formula	symmetry	case	theory	remark	result
BaZnGa2Al intermetallic	I-4m2, no. 119	+1% uniaxial strain along [001]	hybrid DFT (HSE06)	-	minimum optical phonon frequency ω_min at the Γ point (imaginary modes negative) 79.66 1/cm
Cd5 S1 Se5 Zn1	R3, no. 146	-0.5% biaxial strain in the (0001) plane	hybrid DFT (HSE06)	-	minimum optical phonon frequency ω_min at the Γ point (imaginary modes negative) 39.33 1/cm
hafnium tungsten ruthenium carbide (HfWRuC)	P-6m2, no. 187	-	DFT (PBEsol)	-	minimum optical phonon frequency ω_min at the Γ point (imaginary modes negative) 47.52 1/cm; phonon contribution to the basal-plane electrical resistivity at 300 K 23.34 micro-ohm cm; c-axis electron-phonon resistivity at 300 K 89.33 micro-ohm cm; electron-phonon coupling parameter 0.490; electron mean free path at 300 K 4.495 nm
TiNiPtAl	F-43m	at 8 GPa	EAM (force field)	-	minimum optical phonon frequency ω_min at the Γ point (imaginary modes negative) 145.5 1/cm
Cl1 O2 Rb1	Cmcm, no. 63	+3.6% shear strain between [001] and [100]	DFT (PBEsol)	-	minimum optical phonon frequency ω_min at the Γ point (imaginary modes negative) 10.65 1/cm; mean clamped-ion dielectric constant 2.602; directionally averaged long-wavelength refractive index 1.613
strontium tantalum niobium fluoride (Sr2TaNbF14)	Pm, no. 6	+1.5% biaxial strain in the (001) plane, other dimensions held	DFT (PBEsol)	-	minimum optical phonon frequency ω_min at the Γ point (imaginary modes negative) 56.69 1/cm; mean clamped-ion dielectric constant 2.518; directionally averaged long-wavelength refractive index 1.587
As2 In4 P1 Sb1	P-42m, no. 111	-	PET-OMAD-S (machine-learned potential)	-	minimum optical phonon frequency ω_min at the Γ point (imaginary modes negative) 47.46 1/cm; Tr(κ_L)/3 at 300 K 12.50 W/m-K; phonon thermal conductivity perpendicular to the c-axis at 300 K 12.16 W/m-K; lattice thermal conductivity parallel to c (300 K) 13.19 W/m-K; directionally averaged lattice thermal conductivity at 300 K without isotope scattering 12.53 W/m-K
In2 S2 Se2 Sr1	Cccm, no. 66	-	PET-MAD-S 1.6+D3(BJ) (machine-learned potential)	-	minimum optical phonon frequency ω_min at the Γ point (imaginary modes negative) 49.33 1/cm; Tr(κ_L)/3 at 300 K 2.197 W/m-K; directionally averaged lattice thermal conductivity at 300 K without isotope scattering 2.213 W/m-K
Mo2Ru4IrAl	R-3m	-	MACE-MPA-0 (machine-learned potential)	-	minimum optical phonon frequency ω_min at the Γ point (imaginary modes negative) 96.55 1/cm
vanadium bismuth telluride (VBiTe)	Pmn2_1, no. 31	-	DFT (PBEsol)	not the ground state	minimum optical phonon frequency ω_min at the Γ point (imaginary modes negative) 47.46 1/cm
hafnium ruthenium telluride (HfRuTe)	F-43m, no. 216	-	DFT (PBEsol)	-	minimum optical phonon frequency ω_min at the Γ point (imaginary modes negative) 161.1 1/cm
bismuth niobate	P2/c, no. 13	-	HSE12s+SOC	-	minimum optical phonon frequency ω_min at the Γ point (imaginary modes negative) 13.81 1/cm
Hg4 S3 Se3 Zn2	P1, no. 1	on the lattice of Cd2Hg4Se3S3	DFT (PBEsol)	-	minimum optical phonon frequency ω_min at the Γ point (imaginary modes negative) 28.80 1/cm
As6 B1 Ga4 In1	P3m1, no. 156	-	DFT (PBEsol)	-	minimum optical phonon frequency ω_min at the Γ point (imaginary modes negative) 34.14 1/cm
GeSnS2Te2	P3m1	on the lattice of TiSnS2Te2	r2SCAN+D3(BJ)	-	minimum optical phonon frequency ω_min at the Γ point (imaginary modes negative) 21.42 1/cm
tricalcium silicate	P-43m, no. 215	-	rigid-ion Morse (force field)	-	minimum optical phonon frequency ω_min at the Γ point (imaginary modes negative) 129.0 1/cm
Co1 Cs2 F1 S2	P-3m1, no. 164	+2.25% uniaxial strain along [0001]	DFT (r2SCAN)	-	minimum optical phonon frequency ω_min at the Γ point (imaginary modes negative) 46.23 1/cm; mean clamped-ion dielectric constant 6.736; directionally averaged long-wavelength refractive index 2.595
Ga4BAs5	I-4	-	GFN1-xTB (tight binding)	-	minimum optical phonon frequency ω_min at the Γ point (imaginary modes negative) 73.29 1/cm
Sr2CN2F2	P-3m1	+1% uniaxial strain along [1-100], other dimensions held	SevenNet-l3i5 (machine-learned potential)	-	minimum optical phonon frequency ω_min at the Γ point (imaginary modes negative) 72.22 1/cm
silicon carbide	Cmmm, no. 65	at 9 GPa	GFN1-xTB (tight binding)	-	minimum optical phonon frequency ω_min at the Γ point (imaginary modes negative) 222.5 1/cm
Ca2SnO4	Pnma	-	DFT (PBEsol)	-	minimum optical phonon frequency ω_min at the Γ point (imaginary modes negative) 51.34 1/cm; mean clamped-ion dielectric constant 3.590; directionally averaged long-wavelength refractive index 1.895
strontium calcium phosphide (SrCa2P2)	P-3m1, no. 164	-	AM05	-	minimum optical phonon frequency ω_min at the Γ point (imaginary modes negative) 109.7 1/cm
Ba2Ag	P-3m1	-	DFT (PBEsol)	-	minimum optical phonon frequency ω_min at the Γ point (imaginary modes negative) 57.03 1/cm; phonon contribution to the basal-plane electrical resistivity at 300 K 50.77 micro-ohm cm; c-axis electron-phonon resistivity at 300 K 49.47 micro-ohm cm; electron-phonon coupling parameter 0.400; electron mean free path at 300 K 5.142 nm
fluorine	P2_1/c, no. 14	-	optB88-vdW	-	minimum optical phonon frequency ω_min at the Γ point (imaginary modes negative) 93.67 1/cm
Li3LaBi2 intermetallic	P-3m1, no. 164	-	DFT (r2SCAN)	-	minimum optical phonon frequency ω_min at the Γ point (imaginary modes negative) 63.38 1/cm
Y2CuGa intermetallic	Fm-3m, no. 225	-	DFT (PBEsol)	-	minimum optical phonon frequency ω_min at the Γ point (imaginary modes negative) 76.20 1/cm
antimony tribromide	P-1, no. 2	at 2 GPa	SevenNet-l3i5+D3(BJ) (machine-learned potential)	-	minimum optical phonon frequency ω_min at the Γ point (imaginary modes negative) 27.26 1/cm
scandium hafnium nitride (Sc2HfN)	Immm, no. 71	+2.4% biaxial strain in the (001) plane, other dimensions held	DFT (r2SCAN)	-	minimum optical phonon frequency ω_min at the Γ point (imaginary modes negative) 148.0 1/cm
potassium zinc antimonide (KZnSb)	P6_3/mmc, no. 194	-	DFT (r2SCAN)	-	minimum optical phonon frequency ω_min at the Γ point (imaginary modes negative) 39.01 1/cm; Tr(κ_L)/3 at 300 K 3.431 W/m-K; lattice thermal conductivity parallel to c (300 K) 0.932 W/m-K; directionally averaged lattice thermal conductivity at 300 K without isotope scattering 3.501 W/m-K
magnesium zinc sulfide (Mg2Zn5S7)	R3m, no. 160	on the lattice of Mg2Cd5S7	DFT (PBEsol)	-	minimum optical phonon frequency ω_min at the Γ point (imaginary modes negative) 33.00 1/cm
calcium germanide (CaGe)	Cmcm, no. 63	+1.5% biaxial strain in the (001) plane	hybrid DFT (HSE06)	-	minimum optical phonon frequency ω_min at the Γ point (imaginary modes negative) 77.12 1/cm
FeCu2Ga4 intermetallic	I4/mmm, no. 139	-	DFT (r2SCAN)	doubtful: a missing or small moment may come from starting with too little spin, or none	minimum optical phonon frequency ω_min at the Γ point (imaginary modes negative) 74.08 1/cm